DFT results

single Co adatom on the Cu(110) surface / PBEsol (remark: the same calculation in r2SCAN+rVV10 missed its lab check on barriers) / surface migration energy by the hopping mechanism, easiest direction 0.370 eV / second-lowest directional hopping barrier for surface diffusion 1.707 eV / E_a for exchange with a surface atom 0.280 eV